[r2SCAN+rVV10] Zr₃MoO₉ in P3̄: formation enthalpy = -3.2 eV/atom